HISS predicts that V_O + H near the interface of a-HfO₂ on a-SiO₂ (a-HfO₂ side of interface 1, d = 2.7 Å) (remark: one site in one model; a metastable level in HSE06; the passivant doesn't stay bonded at the defect; a nearby site is lower; a lower state of another sort isn't counted; the same calculation in HSE06 missed its lab check) has a (+3/+2) charge transition level above the VBM of amorphous HfO₂ of 4.48 eV.
HSE06 gives Ag on Si's site in 4H-SiC in P63mc (4H polytype, charge +1, spin 1, on the hexagonal site of Si, about C1 symmetry) an integrated spin density summed over all Ag sites of 0.28 electrons, an integrated spin density summed over all C sites of 1.59 electrons and an integrated spin density summed over all Si sites of 0.13 electrons.
r²SCAN gives a Ga atom (bonded to 4 O; 3.52 Å from the defect) at an O vacancy holding one H (charge -1; as H on metal; the missing O was bonded to 3 Ga; nearest metals Ga at 1.8 Å, Ga at 1.8 Å, Ga at 2.0 Å, Ga at 3.3 Å and Ga at 3.6 Å) in amorphous InGaO_x (In/Ga = 1/5) (remark: such values missed their lab check; a learned potential made the glass; metals trap two of the electrons, and in HSE06 such forms are almost never as stable as charge +1) a C_Q(⁷¹Ga) of -14.5 MHz and a quadrupolar asymmetry parameter η_Q of 0.79.
r2SCAN-D4/SMD//B3LYP-D4 gives the aqueous reaction HOCl + H16OSi10 (SMILES O[Si]12[SiH2][SiH]3[SiH2][SiH]([SiH2][SiH]([SiH2]3)[SiH2]1)[SiH2]2) → HCl + H16O2Si10 (SMILES O[Si]12O[SiH2][SiH]3[SiH2][SiH]([SiH2][SiH]([SiH2]3)[SiH2]1)[SiH2]2) (1 molar in pure water, molecules treated as undissociated, explicit solvent omitted) (remark: checked against only a few measurements) a ΔG at 25 °C of -406.1 kJ/mol.